Co (P63/mmc, #194), in tension along [2-1-10], other stresses relaxed; r²SCAN; true tensile stress (at 1% tensile strain): 1.58 GPa; true tensile stress (at 1.75% tensile strain): 2.56 GPa; true tensile stress (at 2.1% tensile strain): 2.92 GPa; true tensile stress (at 2.5% tensile strain): 3.25 GPa; true tensile stress (at 3.1% tensile strain): 3.34 GPa
CdSe (P63mc), wurtzite structure, in tension along [10-10], other stresses relaxed; GGA-PBEsol; true tensile stress (at 15% tensile strain): 6.61 GPa; true tensile stress (at 17.5% tensile strain): 7.32 GPa; true tensile stress (at 20% tensile strain): 7.60 GPa; true tensile stress (at 21.2% tensile strain): 7.38 GPa; true tensile stress (at 22.5% tensile strain): 2.69 GPa
ZnTe (F-43m), in tension along [111], other stresses relaxed; r²SCAN; true tensile stress (at 13.5% tensile strain): 7.71 GPa; true tensile stress (at 15% tensile strain): 7.62 GPa; true tensile stress (at 17.5% tensile strain): 6.27 GPa
Ru (P63/mmc, #194), ordered alloy with Al substituting for 1 of 16 Ru atoms, neutral Ru15Al cell of symmetry P-6m2, in tension along [0001], other stresses relaxed; r²SCAN (remark: run without spin, though a magnetic state lies lower at the highest stress); true tensile stress (at 1% tensile strain): 4.90 GPa; true tensile stress (at 2.5% tensile strain): 11.8 GPa; true tensile stress (at 5% tensile strain): 21.6 GPa; true tensile stress (at 7.5% tensile strain): 29.4 GPa; true tensile stress (at 10% tensile strain): 32.9 GPa; true tensile stress (at 12.5% tensile strain): 33.9 GPa
Cu (Fm-3m, #225), ordered alloy with Os substituting for 1 of 16 Cu atoms, neutral Cu15Os cell of symmetry Im-3m, in tension along [110], other stresses relaxed; RPBE; true tensile stress (at 1% tensile strain): 1.19 GPa; true tensile stress (at 2.5% tensile strain): 2.60 GPa; true tensile stress (at 5% tensile strain): 4.04 GPa; true tensile stress (at 6.2% tensile strain): 4.36 GPa; true tensile stress (at 7.5% tensile strain): 4.43 GPa; true tensile stress (at 8.1% tensile strain): 4.35 GPa
GaSb (F-43m, #216), in tension along [100], other stresses relaxed; r²SCAN; true tensile stress (at 30% tensile strain): 13.6 GPa; true tensile stress (at 32.5% tensile strain): 13.0 GPa
Au (Fm-3m, #225), in tension along [100], other stresses relaxed; GGA-PBEsol (remark: past the first instability in r2SCAN); true tensile stress (at 7.5% tensile strain): 4.47 GPa
CoO2Pt (R-3m, #166), delafossite structure, in tension along [10-10], other stresses relaxed; GGA-PBEsol; true tensile stress (at 15% tensile strain): 31.3 GPa; true tensile stress (at 17.5% tensile strain): 32.4 GPa; true tensile stress (at 20% tensile strain): 32.2 GPa; true tensile stress (at 22.5% tensile strain): 30.2 GPa
IrSi (Pnma, #62), MnP-type structure, axes b < a < c, in tension along [100], other stresses relaxed; RPBE (remark: past the peak, where the crystal may have given way); true tensile stress (at 5.9% tensile strain): 13.5 GPa
Al2Pt (Fm-3m, #225), fluorite-type structure, in uniaxial strain normal to (100), lateral lattice held; r²SCAN (remark: past the first instability in r2SCAN); true tensile stress (at 27% tensile strain): 27.8 GPa; true tensile stress (at 30% tensile strain): 29.1 GPa; true tensile stress (at 33% tensile strain): 30.2 GPa; true tensile stress (at 36% tensile strain): 31.1 GPa; true tensile stress (at 39% tensile strain): 31.6 GPa; true tensile stress (at 42% tensile strain): 32.0 GPa
BaF2 (Fm-3m, #225), fluorite-type structure, in tension along [100], other stresses relaxed; RPBE (remark: past the first instability in r2SCAN); true tensile stress (at 32.5% tensile strain): 19.4 GPa; true tensile stress (at 35% tensile strain): 20.1 GPa; true tensile stress (at 37.5% tensile strain): 20.8 GPa; true tensile stress (at 40% tensile strain): 21.3 GPa; true tensile stress (at 42.5% tensile strain): 21.7 GPa; true tensile stress (at 45% tensile strain): 21.9 GPa
TaSi2 (P6222), C40 structure, in tension along [0001], other stresses relaxed; GGA-PBEsol; true tensile stress (at 1% tensile strain): 4.16 GPa; true tensile stress (at 2.5% tensile strain): 9.75 GPa; true tensile stress (at 5% tensile strain): 17.3 GPa; true tensile stress (at 7.5% tensile strain): 23.2 GPa; true tensile stress (at 10% tensile strain): 28.4 GPa; true tensile stress (at 12.5% tensile strain): 32.6 GPa
HfSi2 (Cmcm, #63), C49 structure, axes c < a < b, in tension along [100], other stresses relaxed; r²SCAN (remark: past the first instability in r2SCAN); true tensile stress (at 12.5% tensile strain): 19.6 GPa; true tensile stress (at 15% tensile strain): 21.8 GPa; true tensile stress (at 17.5% tensile strain): 23.3 GPa; true tensile stress (at 20% tensile strain): 24.3 GPa; true tensile stress (at 22.5% tensile strain): 24.5 GPa; true tensile stress (at 23.8% tensile strain): 24.1 GPa